Simulation summary

compound & symmetry & theory & result \\
\hline
Ti2N2O & C2/m, #12 & HSE06 & ρ_calc 4.304 g/cm^3; average nearest-neighbor distance ⟨dNN⟩ 1.930 Å; a-axis lattice constant 9.610 Å; lattice constant b 3.983 Å; unit cell dimension c 6.153 Å; cell angle beta (conventional cell) 113.7 ° \\
ordered TiCuSiAs0.5P0.5 & P4mm, #99 & r2SCAN & ρ_calc 5.666 g/cm^3; average nearest-neighbor distance ⟨dNN⟩ 2.483 Å; a-axis lattice constant 3.502 Å; unit cell dimension c 9.196 Å; first-shell ⟨d⟩ at the Ti site 2.722 Å \\
InTi2ScN & P4/mmm, #123 & r2SCAN & ρ_calc 5.716 g/cm^3; average nearest-neighbor distance ⟨dNN⟩ 2.297 Å; average distance from Ti to its 2 nearest neighbors 2.098 Å; average distance from Sc to its 2 nearest neighbors 2.223 Å \\
W3Mo5 & Im-3m & r2SCAN & ρ_calc 13.60 g/cm^3; average nearest-neighbor distance ⟨dNN⟩ 2.734 Å; a-axis lattice constant 6.315 Å; ⟨dNN⟩ (W site, 8-fold coordination) 2.734 Å \\
MnPb & P213 & r2SCAN & ρ_calc 9.740 g/cm^3; average nearest-neighbor distance ⟨dNN⟩ 2.958 Å; a-axis lattice constant 5.633 Å; ⟨dNN⟩ (Pb site, 13-fold coordination) 3.236 Å \\
Ir2YB2C & I4/mmm, #139 & r2SCAN & ρ_calc 11.22 g/cm^3; average nearest-neighbor distance ⟨dNN⟩ 1.930 Å; a-axis lattice constant 3.785 Å; unit cell dimension c 10.47 Å; ⟨dNN⟩ (Ir site, 4-fold coordination) 2.196 Å \\
AuLaAs & I4_1md, #109 & r2SCAN & ρ_calc 9.438 g/cm^3; average nearest-neighbor distance ⟨dNN⟩ 2.792 Å; a-axis lattice constant 4.338 Å; unit cell dimension c 15.36 Å; ⟨dNN⟩ (Au site, 3-fold coordination) 2.533 Å \\
InTlNa2Cl4 & P2/m, #10 & r2SCAN & ρ_calc 3.897 g/cm^3; average nearest-neighbor distance ⟨dNN⟩ 2.923 Å; a-axis lattice constant 7.157 Å; lattice constant b 4.132 Å; unit cell dimension c 7.684 Å; cell angle beta (conventional cell) 108.1 ° \\